Computed values

Within r2SCAN, Al₂GaFe₃ [No. 47] is found to have a d(log moment)/d(log volume) of 1.21 and a bulk modulus under hydrostatic loading of 135 GPa.